First-principles data

## Rb2Mo3As3 (P-6m2)
PBEsol, quasi-harmonic to first order results
direction-averaged linear CTE at 300 K from PBEsol: 18.6 ×10⁻⁶ K⁻¹
GGA-PBEsol mean Grüneisen coefficient at 300 K: 1.17
thermal pressure coefficient αK_T at 300 K (PBEsol): 1.80 MPa/K

## monoclinic TcSiP (Cm)
PBEsol, quasi-harmonic to first order results
direction-averaged linear CTE at 300 K from PBEsol: 6.2 ×10⁻⁶ K⁻¹
PBEsol mean coefficient of linear thermal expansion (CLTE) between 300 and 1000 K: 7.0 ×10⁻⁶ K⁻¹
GGA-PBEsol mean Grüneisen coefficient at 300 K: 1.44